First-principles data

r2SCAN+U predicts that Cu2CoCrO4 (space group P-3m1) has a Pugh's ratio B/G of 2.65, a P-wave velocity VP of 6.73 km s⁻¹, a shear sound velocity of 3.37 km s⁻¹, a vm of 3.78 km s⁻¹, a Debye temperature (ΘD) of 517 K and an amorphous limit of the lattice thermal conductivity of 1.6 W m⁻¹ K⁻¹.
r2SCAN+rVV10 predicts that YbAl2Cl8 (space group I4_1/acd) has a Pugh's ratio B/G of 5.70, a P-wave velocity VP of 2.67 km s⁻¹, a shear sound velocity of 1.01 km s⁻¹, a vm of 1.14 km s⁻¹, a Debye temperature (ΘD) of 112 K and an amorphous limit of the lattice thermal conductivity of 0.28 W m⁻¹ K⁻¹.
r2SCAN+U predicts that Sr3LaV4O12 (space group I4/m) has a Pugh's ratio B/G of 1.68, a P-wave velocity VP of 7.67 km s⁻¹, a shear sound velocity of 4.42 km s⁻¹, a vm of 4.91 km s⁻¹, a Debye temperature (ΘD) of 645 K and an amorphous limit of the lattice thermal conductivity of 1.8 W m⁻¹ K⁻¹.
r2SCAN+rVV10 predicts that BaSrZnP2 (space group Cmc2_1) has a Pugh's ratio B/G of 1.71, a P-wave velocity VP of 4.44 km s⁻¹, a shear sound velocity of 2.55 km s⁻¹, a vm of 2.83 km s⁻¹, a Debye temperature (ΘD) of 282 K and an amorphous limit of the lattice thermal conductivity of 0.60 W m⁻¹ K⁻¹.
r2SCAN predicts that Li7TaO6 (space group R3) has a Pugh's ratio B/G of 1.61, a P-wave velocity VP of 6.69 km s⁻¹, a shear sound velocity of 3.90 km s⁻¹, a vm of 4.33 km s⁻¹, a Debye temperature (ΘD) of 616 K and an amorphous limit of the lattice thermal conductivity of 1.8 W m⁻¹ K⁻¹.
r2SCAN gives Fe2Al (space group Pnma) (remark: metallic, and in good metals electrons carry most of the heat) a Pugh's ratio B/G of 2.03, a P-wave velocity VP of 6.19 km s⁻¹, a shear sound velocity of 3.37 km s⁻¹, a vm of 3.76 km s⁻¹, a Debye temperature (ΘD) of 484 K and an amorphous limit of the lattice thermal conductivity of 1.3 W m⁻¹ K⁻¹.
r2SCAN predicts that TiVB3 (space group Cmcm) (remark: metallic, and in good metals electrons carry most of the heat) has a Pugh's ratio B/G of 1.06, a P-wave velocity VP of 11.1 km s⁻¹, a shear sound velocity of 7.15 km s⁻¹, a vm of 7.85 km s⁻¹, a Debye temperature (ΘD) of 1137 K and an amorphous limit of the lattice thermal conductivity of 3.3 W m⁻¹ K⁻¹.
r2SCAN predicts that Ba8PtSi2O14 (space group C2/m) has a Pugh's ratio B/G of 2.19, a P-wave velocity VP of 4.61 km s⁻¹, a shear sound velocity of 2.45 km s⁻¹, a vm of 2.74 km s⁻¹, a Debye temperature (ΘD) of 318 K and an amorphous limit of the lattice thermal conductivity of 0.80 W m⁻¹ K⁻¹.